First-principles data

crystal	space group	method	isochoric specific heat at 298 K [J/(g K)]
La2WO6	Pmn21	r2SCAN	0.318
olivine lithium tetrabromozincate	-	r2SCAN	0.419